Computed values

NaLaFeO4 [I4mm] was studied in HSE06, where its theoretical band gap equals 0.00 eV.
Within r2SCAN+U+rVV10 shifted to the HSE06 gap, monoclinic FeF₂·2H₂O [C2/m, No. 12] is found to have an onset of direct absorption at 1 per μm of 6.48 eV, a theoretical onset above band gap of 2.64 eV, an onset of direct absorption at 10 per μm of 7.50 eV, a direct absorption at 589 nm of 0.00 per μm and an efficiency of an ideal solar cell 0.5 μm thick by direct absorption of 0.0 %.